tetragonal Ru-Ni-Al compound RuNiAl<sub>3</sub> (110) surface (No. 107), 4.3 Å thin film
functional: DFT-PBEsol
electron work function: 4.7 eV

orthorhombic Ni<sub>2</sub>GeSi (100) surface (No. 31), 8.5 Å thin film
functional: AM05
electron work function: 4.4 eV